amorphous SiO2 with 4.1 OH per nm², N atom (bonded to 2 C and Al; accepting an H bond from O) of intact adsorbed Al(NMe2)3, coverage 0.69 per nm² by r²SCAN+rVV10 (remark: one small patch, and a learned potential made the glass; the surface is metastable, as it has a lower form; at best metastable, as a reacted form is lower) → shortest N–C bond 1.46 Å, largest bond length d(N–C) 1.47 Å, r(N-Al) 1.86 Å, H···A contact length of the accepted hydrogen bond (D = O) 1.54 Å, z coordinate relative to the highest non-hydrogen atom of the slab without adsorbate 0.3 Å
adsorbate-free Ru (0001) facet, N atom (bonded to 2 C and Ta, and to Ru of the surface; one of 3 alike) of intact adsorbed Ta(NMe2)5, coverage 0.99 per nm² by r²SCAN+rVV10 (remark: at best metastable, as a reacted form is lower) → shortest N–C bond 1.46 Å, largest bond length d(N–C) 1.48 Å, r(N-Ta) 2.29 Å, length of the N-Ru bond to the substrate 2.27 Å, z coordinate relative to the highest non-hydrogen atom of the slab without adsorbate 2.4 Å
hydroxyl-covered monoclinic ZrO2(-111) with a bridging OH density of 4.5 × 10¹⁴ cm⁻², N atom (in C7H12NOZr; bonded to 2 C and Zr, and to Zr of the surface) of the adsorbed product of the step O-Zr(C5H5)(NMe2)2* + H2O → O-Zr(C5H5)(NMe2)(OH)* + HNMe2 (earlier: ZrCp(NMe2)3 binds at O-H and loses NMe2 as HNMe2), coverage 0.75 per nm² by r²SCAN+rVV10 (remark: the product may have lower forms) → shortest N–C bond 1.46 Å, largest bond length d(N–C) 1.47 Å, r(N-Zr) 2.21 Å, length of the N-Zr bond to the substrate 2.48 Å, z coordinate relative to the highest non-hydrogen atom of the slab without adsorbate 1.0 Å
a-HfO2 (6.7 OH/nm²), N atom (in C6H18HfN3; bonded to 2 C and Hf, and to Hf of the surface) of the adsorbed product of the step O-H* + Hf(NMe2)4 → O-Hf(NMe2)3* + HNMe2, coverage 0.84 per nm² by r²SCAN+rVV10 (remark: one small patch, and a learned potential made the glass; the product may have lower forms) → shortest N–C bond 1.46 Å, largest bond length d(N–C) 1.47 Å, r(N-Hf) 2.25 Å, length of the N-Hf bond to the substrate 2.29 Å, z coordinate relative to the highest non-hydrogen atom of the slab without adsorbate -0.8 Å
bare non-crystalline InGaZnO4, N atom (bonded to 2 C and Hf, and to Zn of the surface) of intact adsorbed HfCp(NMe2)3, coverage 0.86 per nm² by r²SCAN+rVV10 (remark: one small patch, and a learned potential made the glass) → shortest N–C bond 1.47 Å, largest bond length d(N–C) 1.48 Å, r(N-Hf) 2.25 Å, length of the N-Zn bond to the substrate 2.06 Å, z coordinate relative to the highest non-hydrogen atom of the slab without adsorbate 0.6 Å
adsorbate-free W (110) facet, N atom (bonded to 2 C, and to W of the surface) of intact adsorbed pyridine, coverage 0.88 per nm² by r²SCAN+rVV10 → shortest N–C bond 1.38 Å, largest bond length d(N–C) 1.41 Å, length of the N-W bond to the substrate 2.08 Å, z coordinate relative to the highest non-hydrogen atom of the slab without adsorbate 2.1 Å
β-Si3N4 (0001) facet functionalized with NH2 at 6.0/nm² and NH at 6.0/nm², N atom (in C12H30HfN3; bonded to 2 C and Hf; accepting an H bond from N; one of 3 alike) of the adsorbed product of the step N-H* + Hf(NEt2)4 → N-Hf(NEt2)3* + HNEt2, coverage 0.67 per nm² by r²SCAN+rVV10 (remark: the product may have lower forms) → shortest N–C bond 1.46 Å, largest bond length d(N–C) 1.47 Å, r(N-Hf) 2.14 Å, H···A contact length of the accepted hydrogen bond (D = N) 2.16 Å, z coordinate relative to the highest non-hydrogen atom of the slab without adsorbate 2.4 Å